Compound & Case & Functional & Remark & Result \\
\hline
180° domain wall on the (10-10) plane in wurtzite BeO & IDB*, zigzag orientation, biaxial strain ε = +4% in the plane normal to [0001] & r²SCAN+rVV10 & - & avg. Be bond length, mid-domain 1.679 Å; ⟨d(Be)⟩ at the DW 1.675 Å; average Be bond length in the activated state for wall propagation 1.688 Å \\
wurtzite MgO with 12 Be for Mg in 16 formula units & lowest arrangement found, stress-free, space group Pmn21 & r²SCAN+rVV10 & not checked against measurements; the wurtzite cell's phonons weren't tested & avg. bond distance for Be 1.658 Å; ECN of Be 3.9; avg. bond distance for Mg 1.938 Å; ECN of Mg 4 \\
wurtzite MgO with 6 Be for Mg in 16 formula units & single SQS, zero stress, space group P1 & r²SCAN+rVV10 & not checked against measurements; the wurtzite cell's phonons weren't tested & avg. bond distance for Be 1.673 Å; ECN of Be 3.8; avg. bond distance for Mg 1.956 Å; ECN of Mg 4.1 \\
Be-substituted rocksalt MgO (2 Be_Mg per 16-f.u. cell) & 1 SQS cell, sp. gr. P1, (001) epi film fully strained on NbN & r²SCAN+rVV10 & not checked against measurements & avg. bond distance for Be 1.613 Å; minimum first-shell bond length R_min of Be 1.576 Å; ECN of Be 3; maximum Be displacement from the ideal position 0.95 Å; avg. bond distance for Mg 2.100 Å; minimum first-shell bond length R_min of Mg 1.963 Å \\
Be-substituted rocksalt MgO (4 Be_Mg per 16-f.u. cell) & one quasi-random arrangement, film strained +2% biaxially in the (111) plane, P1 structure & r²SCAN+rVV10 & not checked against measurements; for one orientation of the dopants & avg. bond distance for Be 1.594 Å; minimum first-shell bond length R_min of Be 1.544 Å; ECN of Be 2.9; maximum Be displacement from the ideal position 1.03 Å; avg. bond distance for Mg 2.099 Å; minimum first-shell bond length R_min of Mg 1.974 Å \\